Simulation summary

Task: estimate the GGA-PBE result for Fe2IrPd in No. 123 (ε_biax = +1.6% in the (001) plane).
Answer: lattice constant a 2.796 Å, lattice constant c 7.039 Å, density 12.38 g/cm³, mean distance to the nearest neighbour 2.626 Å, shortest distance from Pd to its first shell of neighbours 2.690 Å and longest distance from Pd to its first shell of neighbours 2.796 Å

Task: estimate the WC result for HfPtSi2 in Pmn21 (on the lattice of TiPtSi2).
Answer: density of states within about 0.2 eV of the Fermi level 0.292 states/eV per atom

Q: What does HSE06@PBE give for Ge2OS in No. 115 (remark: doubtful: the step to a band edge, which was taken from another method's bands, may not hold here)?
A: The calculated band gap is 0.73 eV.

Task: estimate the GGA-PBEsol result for Ag2CoAl in No. 123 (2 GPa).
Answer: lattice constant a 3.756 Å, lattice constant c 3.985 Å, density 8.909 g/cm³, mean distance to the nearest neighbour 2.656 Å, shortest distance from Al to its first shell of neighbours 2.656 Å and longest distance from Al to its first shell of neighbours 2.738 Å